Calculations on a stack of monoclinic HfO2(001) on amorphous SiO2 (interface no. 2) with TASK (remark: one small model of the interface; the same calculation in HSE06 missed its lab check) yield a valence band offset (VBM of monoclinic HfO2 less that of amorphous SiO2) of 0.54 eV and a conduction band offset (CBM of amorphous SiO2 less that of monoclinic HfO2) of 2.44 eV.